Computed values

rev-vdW-DF2 predicts that Co(CH3CH(CH2)NC(CH3)NCH(CH3)CH3) adsorbed on Al/Co-terminated CoAl(110) (remark: the program warned about an electronic state) has a shortest Co(adsorbate)–Co(surface) bond length of 2.16 Å, a nearest surface Al distance from adsorbate Co of 2.55 Å, a nearest surface Co distance from adsorbate C of 2.04 Å, a nearest surface Al distance from adsorbate C of 2.48 Å, a nearest surface Co distance from adsorbate H of 1.69 Å and a nearest surface Al distance from adsorbate N of 1.95 Å.